Simulation summary

* (100) RbLiZnO₂ surface (C2/m), 14.3 Å thick layer: r2SCAN+D4 specific surface energy 0.71 J/m2
* (001) Ta₂WMo₈ surface (C2/m), 20.5 Å thick layer: r2SCAN+SOC (remark: doubtful: it includes the strain energy of another functional's geometry) specific surface energy 3.55 J/m2
* KNaPdSe2 (Cmc21), (110) surface, 10.7 Å film: HISS (remark: doubtful: it includes the strain energy of another functional's geometry) specific surface energy 0.89 J/m2
* (001) orthorhombic perovskite YInO₃ surface, 5.5 Å thick layer: DFT-PBEsol specific surface energy 1.32 J/m2